Calculated properties

* GaAlSe₃ (Cmc2₁): PBEsol+D3(BJ) (remark: doubtful: it includes the strain energy of another functional's geometry) formation energy -0.6 eV per atom
* ordered TiGe₀.₅Si₁.₅ (Pmm2), (110) surface plane, 4.5 Å film: DFT-r2SCAN work function 3.9 eV
* MgZn₂O₃ (P2₁/m), Li_Zn (site 2 of 2), 1 in 8: MACE-MPA-0 (machine-learned potential) substitution energy -0.8 eV
* Y₃RhIn₂Al₃ (P-62m): HSE12 computed band gap 0.0 eV
* Sc₂Zr₃Zn₂ (R3m), (11-20) surface plane, 11.9 Å film: r²SCAN+SOC (remark: doubtful: it includes the strain energy of another functional's geometry) surface energy 1.5 J/m²
* Mg₃Zn₄S₇ (Cm), neutral V_Zn (site 2 of 4), 42-atom cell: DFT-PBEsol (remark: doubtful: the moment doesn't fit the electron count, so bands are partly filled on this k-mesh) net spin moment of the cell 1.208 μB, largest spin moment on one atom 0.187 μB
* Ca₂Rh₃Ni (R-3m), Co_Ni, 1 in 4: DFT-HSE06 (remark: doubtful: it includes the strain energy of another functional's geometry) substitution energy -0.9 eV
* TaWCo4 (P63mc): DFT-PBEsol lowest optical phonon at the zone centre (negative if imaginary) 46.01 cm⁻¹